gaseous SrI2⁻, doublet, anion of: strontium diiodide
functional: ωB97X-D3(BJ)
Sr-I distance (center to ligand): 3.011 Å
I-Sr-I angle: 123 degrees